GaN, zinc–boron complex (Zn_Ga–B_Ga), charge 0, spin 1/2, about C1 symmetry, nucleus: Ga with 4 N at 1.92 to 1.94 Å, 1.94 Å from the atom with the most spin
functional: DD-PBE0 on HSE06 geometries
remark: the isotropic part lacks core polarization
Fermi contact term for ⁶⁹Ga: -91.6 MHz
⁶⁹Ga anisotropic hyperfine parameter b (A∥ = a + 2b): 3.17 MHz

rutile TiO2 [P42/mnm], Ga on Ti's site next to Ga on Ti's site, charge -1, spin 1/2, about C2 symmetry, nucleus: Ga with 6 O at 1.93 to 2.04 Å, part of the defect, 2.04 Å from the atom with the most spin, mean of 2 alike
functional: PBEsol on HSE06 geometries
remark: this charge is never the stable one; the isotropic part lacks core polarization
Fermi contact term for ⁶⁹Ga: -55.9 MHz
⁶⁹Ga anisotropic hyperfine parameter b (A∥ = a + 2b): -0.52 MHz